Simulation summary

Q: What does LAK on r2SCAN geometries give for a Zn atom (bonded to 4 O; 3.36 Å from the defect) at an O vacancy (charge 0; the missing O was bonded to 1 Ga and 2 Zn; nearest metals Zn at 1.3 Å, Ga at 1.6 Å, Zn at 1.7 Å, Zn at 3.4 Å and Ga at 3.5 Å) in a-Ga-Zn-O (cation ratio Ga:Zn = 1:2) (remark: such values missed their lab check; a learned potential made the glass)?
A: The ⁶⁷Zn C_Q is 28.2 MHz.

Q: What does r²SCAN give for a Zn atom (neighbours O at 1.87, 1.93, 1.97 and 2.10 Å; nearest metal Zn at 2.85 Å; 2.47 Å from the defect) at an O vacancy (charge +2; the missing O was bonded to 2 Ga and 2 Zn; nearest metals Ga at 2.2 Å, Zn at 2.4 Å, Zn at 2.5 Å, Ga at 2.6 Å and Ga at 3.2 Å) in amorphous Ga-Zn oxide (Ga:Zn = 1:1) (remark: such values missed their lab check; a learned potential made the glass)?
A: The ⁶⁷Zn C_Q is 23.8 MHz and the quadrupole asymmetry parameter η is 0.78.